Simulation summary

Crystal & Symmetry & Case & Theory & Result \\
\hline
ReAuZn2 & P4/mmm & - & DFT (PBEsol) & density 14.60 g/cm³; mean distance to the nearest neighbour 2.697 Å; lattice constant a 2.697 Å; lattice constant c 8.040 Å; mean distance from the Re site to its 12 nearest neighbours 2.720 Å \\
Au2AlBC2 & P-6m2 & - & DFT (PBEsol) & density 10.27 g/cm³; mean distance to the nearest neighbour 2.126 Å; lattice constant a 3.068 Å; lattice constant c 9.045 Å; mean distance from the Au site to its 18 nearest neighbours 2.938 Å \\
niobium iron antimonide half-Heusler & - & uniaxial [001] strain of +1.5% & DFT (PBEsol) & density 8.715 g/cm³; mean distance to the nearest neighbour 2.558 Å; shortest distance from Sb to its first shell of neighbours 2.558 Å; longest distance from Sb to its first shell of neighbours 2.558 Å; mean transverse strain -0.343 % \\
AgCuSnBi & P3m1 & - & r2SCAN meta-GGA & density 9.241 g/cm³; mean distance to the nearest neighbour 2.711 Å; lattice constant a 4.344 Å; lattice constant c 5.487 Å; mean distance from the Ag site to its 8 nearest neighbours 2.909 Å \\